ZnSe (F-43m) with N on 1.56% of the Se sites (3.4×10²⁰ cm⁻³) (periodic array of neutral dopants, at the undoped r2SCAN lattice, no spin-orbit coupling) was studied in LAK on r²SCAN geometries (remark: the same calculation in HSE06 missed its lab check), where its energy upshift ΔE of the fundamental absorption edge equals 0.082 eV, its hole conductivity effective mass equals 0.734 m_e and its ωp (unscreened) equals 0.803 eV.
heavily doped ZnSe (F-43m) with 3.12% substitution of Zn by Li ([Li] = 6.9×10²⁰ cm⁻³) (periodically repeated neutral dopants, lattice constants fixed at the undoped r2SCAN values, no SOC) was studied in LAK on r²SCAN geometries (remark: the same calculation in HSE06 missed its lab check), where its energy upshift ΔE of the fundamental absorption edge equals 0.315 eV, its hole conductivity effective mass equals 0.742 m_e and its ωp (unscreened) equals 1.13 eV.
F-43m InP with [Hg_In] = 1.2×10²¹ cm⁻³ (6.25% of In sites) (periodic dopant array, charge state q = 0, cell fixed to the undoped r2SCAN+rVV10 lattice, no SOC) was studied in r2SCAN meta-GGA (remark: the same calculation in HSE06 missed its lab check), where its absorption-edge blueshift of the pristine host in the rigid-band approximation (RBA) at equivalent hole doping equals 0.519 eV, its plasma effective mass of holes (undoped host, rigid bands, same carrier density) equals 0.540 m_e and its unscreened plasmon energy of the undoped host at matched hole density in the rigid-band approximation (RBA) equals 1.77 eV.
Within r2SCAN meta-GGA, In-site-doped In2O3 (Ia-3) with [Hf]/([Hf] + [In]) = 1.56% (4.8×10²⁰ cm⁻³) (periodically repeated neutral dopants, site with 6 O neighbors and point symmetry 2, r2SCAN lattice constants of the pristine host, no SOC) (remark: the same calculation in HSE06 missed its lab check; another form is close in energy, and other methods may prefer it) is found to have a Burstein–Moss shift of the undoped host at the same electron concentration in the rigid-band approximation of 0.854 eV, a m*_opt (undoped host, rigid bands, same electron concentration) of 0.329 m_e and a rigid-band unscreened plasma energy of the pristine host at equal electron density of 1.41 eV.
Within TASK on r²SCAN geometries, heavily doped CdTe (F-43m) with 6.25% substitution of Cd by Na ([Na] = 9.0×10²⁰ cm⁻³) (periodic dopant array, charge state q = 0, cell fixed to the undoped r2SCAN+rVV10 lattice, no SOC) (remark: the same calculation in HSE06 missed its lab check) is found to have an absorption-edge blueshift of the pristine host in the rigid-band approximation (RBA) at equivalent hole doping of 0.362 eV, a plasma effective mass of holes (undoped host, rigid bands, same carrier density) of 0.640 m_e and an unscreened plasmon energy of the undoped host at matched hole density in the rigid-band approximation (RBA) of 1.39 eV.
heavily doped InP (F-43m) with 1.56% substitution of In by Ca ([Ca] = 3.1×10²⁰ cm⁻³) (periodic dopant array, charge state q = 0, cell fixed to the undoped r2SCAN+rVV10 lattice, no SOC) was studied in TASK on r²SCAN geometries (remark: the same calculation in HSE06 missed its lab check), where its absorption-edge blueshift of the pristine host in the rigid-band approximation (RBA) at equivalent hole doping equals 0.213 eV, its plasma effective mass of holes (undoped host, rigid bands, same carrier density) equals 0.487 m_e and its unscreened plasmon energy of the undoped host at matched hole density in the rigid-band approximation (RBA) equals 0.932 eV.
Within LAK on r²SCAN geometries, In2O3 (Ia-3) with Br on 2.08% of the O sites (9.5×10²⁰ cm⁻³) (periodic array of neutral dopants, at the undoped r2SCAN lattice, no spin-orbit coupling) (remark: the same calculation in HSE06 missed its lab check) is found to have a Burstein–Moss shift of the undoped host at the same electron concentration in the rigid-band approximation of 1.184 eV, a m*_opt (undoped host, rigid bands, same electron concentration) of 0.392 m_e and a rigid-band unscreened plasma energy of the pristine host at equal electron density of 1.83 eV.
heavily doped ZnTe (F-43m) with 3.12% substitution of Zn by Al ([Al] = 5.6×10²⁰ cm⁻³) (periodic dopant array, charge state q = 0, cell fixed to the undoped r2SCAN+rVV10 lattice, no SOC) was studied in LAK on r²SCAN geometries (remark: the same calculation in HSE06 missed its lab check), where its Burstein–Moss shift of the undoped host at the same electron concentration in the rigid-band approximation equals 0.530 eV, its m*_opt (undoped host, rigid bands, same electron concentration) equals 0.254 m_e and its rigid-band unscreened plasma energy of the pristine host at equal electron density equals 1.74 eV.